Within r²SCAN+rVV10, Ba$_5$Zr$_2$Ti$_2$WN$_{10}$ in P4, no. 75 (wavelength: 1550, thickness: 10) is found to have a smallest principal plasma frequency ħω_p of 1.91 eV, a second-highest principal plasma energy divided by the highest of 0.98, a power reflection coefficient at 1550 nm of 49 %, a quasi-static Q$_{LSPR}$ (−ε$_1$/ε$_2$) at 1550 nm of 1.03, a L* colour parameter of 51 and an a* of -3.
GeS in C2/m was studied in r²SCAN+rVV10, where its E$_f$ equals -0.23 eV/atom. When GeS (orthorhombic, Pnma) is measured, the formation enthalpy is -69 kJ/mol, or -0.358 eV/atom.